Calculated properties

An In atom (neighbours O at 2.09, 2.10, 2.14, 2.21 and 2.22 Å; nearest metal Ga at 2.99 Å; 3.76 Å from the defect) at an O vacancy with one H 3.1 Å away (charge 0; as H on metal; the missing O was bonded to 1 In, 1 Ga and 1 Zn; the metals nearest to the vacant site are In at 1.7 Å, Zn at 2.2 Å, Zn at 3.2 Å, In at 3.4 Å and Ga at 3.4 Å) in amorphous InGaZnO4 of low density (4.75 g/cm³) was studied in HSE06 on r²SCAN geometries (remark: a learned potential made the glass; this form is never the stable one in HSE06), where its s-orbital spin population in the atom's PAW sphere equals 0.004 electrons, its p-orbital spin population in the atom's PAW sphere equals 0.002 electrons and its n<sub>d</sub>↑ − n<sub>d</sub>↓ in the atom's PAW sphere equals 0.000 electrons.
An O atom (neighbours Ga at 1.90 Å (which has 4 O), In at 2.21 Å (5 O), In at 2.21 Å (6 O), In at 2.44 Å (4 O); 3.49 Å from the defect) at an O vacancy holding one H (charge 0; as H on metal; the missing O was bonded to 1 In and 2 Ga; nearest metals Ga at 1.7 Å, In at 2.1 Å, Ga at 2.4 Å, In at 3.0 Å and Ga at 3.6 Å) in a-In-Ga-O (cation ratio In:Ga = 1:2) was studied in r2SCAN (remark: a learned potential made the glass; it may ionize in a larger cell; this form is never the stable one in HSE06), where its s-orbital spin population in the atom's PAW sphere equals 0.013 electrons and its p-orbital spin population in the atom's PAW sphere equals 0.071 electrons.
Within LAK on r²SCAN geometries, a Ga atom (neighbours O at 1.84, 1.90 and 1.91 Å; nearest metal In at 3.03 Å; 1.87 Å from the defect) with the most spin in its sphere at an O vacancy with one H 2.2 Å away (charge 0; as H on metal; the missing O was bonded to 2 In and 1 Ga; the metals nearest to the vacant site are In at 1.7 Å, Ga at 1.9 Å, In at 2.9 Å, Zn at 3.2 Å and In at 3.4 Å) in a-In–Ga–Zn–O with cation ratio In:Ga:Zn = 3:1:1 (remark: a learned potential made the glass; it may ionize in a larger cell; this form is never the stable one in HSE06) is found to have a s-orbital spin population in the atom's PAW sphere of 0.062 electrons, a p-orbital spin population in the atom's PAW sphere of 0.067 electrons and a n<sub>d</sub>↑ − n<sub>d</sub>↓ in the atom's PAW sphere of 0.008 electrons.
A Zn atom (neighbours O at 1.94, 1.95 and 1.97 Å; H at 1.79 Å; nearest metal Zn at 3.04 Å; 1.79 Å from the defect) at an O vacancy holding one H (charge 0; as H on metal; the missing O was bonded to 1 Ga and 3 Zn; nearest metals Zn at 1.6 Å, Ga at 1.9 Å, Zn at 2.3 Å, Zn at 2.3 Å and Ga at 3.2 Å) in a-Ga-Zn-O (cation ratio Ga:Zn = 1:5) was studied in HSE06 on r²SCAN geometries (remark: a learned potential made the glass; it may ionize in a larger cell; this form is never the stable one in HSE06), where its s-orbital spin population in the atom's PAW sphere equals 0.008 electrons, its p-orbital spin population in the atom's PAW sphere equals 0.014 electrons and its n<sub>d</sub>↑ − n<sub>d</sub>↓ in the atom's PAW sphere equals 0.008 electrons.
An H atom (neighbours Ga at 1.58 Å (which has 3 O), Ga at 1.99 Å (3 O); nearest O at 2.66 and 2.67 Å) at an O vacancy holding one H (charge 0; as H on metal; the missing O was bonded to 2 Ga and 1 Zn; nearest metals Ga at 1.7 Å, Ga at 1.9 Å, Zn at 2.6 Å, Ga at 3.0 Å and Ga at 3.2 Å) in amorphous In-Ga-Zn oxide (In:Ga:Zn = 1:2:1) was studied in HSE06 on r²SCAN geometries (remark: a learned potential made the glass; it may ionize in a larger cell; this form is never the stable one in HSE06), where its s-orbital spin population in the atom's PAW sphere equals 0.006 electrons.
Within r2SCAN, an H atom (neighbours Ga at 1.67 Å (which has 4 O), In at 2.12 Å (4 O); nearest O at 2.55 and 2.66 Å) at an O vacancy holding one H (charge 0; as H on metal; the missing O was bonded to 1 In and 2 Ga; nearest metals Ga at 1.7 Å, In at 2.2 Å, Ga at 2.8 Å, Ga at 2.8 Å and Ga at 3.3 Å) in amorphous In-Ga-Zn oxide (In:Ga:Zn = 1:3:2) (remark: a learned potential made the glass; this form is never the stable one in HSE06) is found to have a s-orbital spin population in the atom's PAW sphere of 0.002 electrons.
An In atom (neighbours O at 2.02, 2.11, 2.17, 2.17 and 2.39 Å; nearest metal In at 3.14 Å; 4.36 Å from the defect) at an O vacancy with one H 3.4 Å away (charge 0; as H on metal; the missing O was bonded to 3 In and 1 Zn; the metals nearest to the vacant site are Ga at 1.7 Å, In at 1.8 Å, In at 2.3 Å, Zn at 2.9 Å and In at 3.6 Å) in a-In–Ga–Zn–O with cation ratio In:Ga:Zn = 2:1:1 was studied in LAK on r²SCAN geometries (remark: a learned potential made the glass; this form is never the stable one in HSE06), where its s-orbital spin population in the atom's PAW sphere equals 0.004 electrons, its p-orbital spin population in the atom's PAW sphere equals 0.001 electrons and its n<sub>d</sub>↑ − n<sub>d</sub>↓ in the atom's PAW sphere equals 0.000 electrons.
Within r2SCAN, an In atom (neighbours O at 2.08, 2.12, 2.13, 2.15 and 2.17 Å; nearest metal Zn at 3.02 Å; 4.37 Å from the defect) at an O vacancy with one H 2.4 Å away (charge 0; as H on metal; the missing O was bonded to 2 In and 2 Zn; the metals nearest to the vacant site are In at 1.8 Å, In at 2.0 Å, In at 2.5 Å, Zn at 2.5 Å and Zn at 2.8 Å) in a-In–Ga–Zn–O with cation ratio In:Ga:Zn = 5:1:6 (remark: a learned potential made the glass; it may ionize in a larger cell; this form is never the stable one in HSE06) is found to have a s-orbital spin population in the atom's PAW sphere of 0.002 electrons, a p-orbital spin population in the atom's PAW sphere of 0.002 electrons and a n<sub>d</sub>↑ − n<sub>d</sub>↓ in the atom's PAW sphere of 0.001 electrons.
An O atom (neighbours Ga at 1.80 Å (which has 3 O), Zn at 1.98 Å (5 O), Zn at 1.98 Å (5 O); 2.04 Å from the defect) at an O vacancy with one H 3.6 Å away (charge 0; as H on metal; the missing O was bonded to 2 Ga and 1 Zn; the metals nearest to the vacant site are Ga at 1.6 Å, Ga at 1.8 Å, Zn at 2.1 Å, Ga at 3.2 Å and Ga at 3.3 Å) in a-Ga-Zn-O (cation ratio Ga:Zn = 2:1) was studied in HSE06 on r²SCAN geometries (remark: a learned potential made the glass; this form is never the stable one in HSE06), where its s-orbital spin population in the atom's PAW sphere equals 0.003 electrons and its p-orbital spin population in the atom's PAW sphere equals 0.066 electrons.
Within LAK on r²SCAN geometries, a Ga atom (neighbours O at 1.81, 1.90, 1.91, 1.94 and 2.15 Å; nearest metal Ga at 2.94 Å; 3.14 Å from the defect) at an O vacancy holding one H (charge 0; as H on metal; the missing O was bonded to 2 Ga and 1 Zn; nearest metals Ga at 1.6 Å, Zn at 2.1 Å, Ga at 2.8 Å, Ga at 3.1 Å and Ga at 3.2 Å) in amorphous Ga-Zn oxide (Ga:Zn = 5:1) (remark: a learned potential made the glass; this form is never the stable one in HSE06) is found to have a s-orbital spin population in the atom's PAW sphere of 0.003 electrons, a p-orbital spin population in the atom's PAW sphere of 0.000 electrons and a n<sub>d</sub>↑ − n<sub>d</sub>↓ in the atom's PAW sphere of 0.000 electrons.